Calculated properties

ordered Sn0.125Ge0.25Si0.625 (space group P-42m), -1% uniaxial strain along [001] by GGA-PBEsol -> strain energy per atom 0.643 meV/atom, stress along the uniaxial loading direction (positive for tension) -0.870 GPa
ordered Hg0.25Cd0.75O (space group Pmmm), +3% uniaxial strain along [010], other dimensions held by optB88-vdW -> strain energy per atom 5.852 meV/atom, stress along the uniaxial loading direction (positive for tension) 4.591 GPa